Simulation summary

Sc4MgRu3 (P4/mmm)
functional: DFT-r2SCAN
interband contribution to ε2 at 0.5 eV: 48
interband contribution to ε2 at 0.75 eV: 34
interband contribution to ε2 at 1 eV: 17
interband contribution to ε2 at 1.25 eV: 11
interband contribution to ε2 at 1.5 eV: 12
interband contribution to ε2 at 2 eV: 16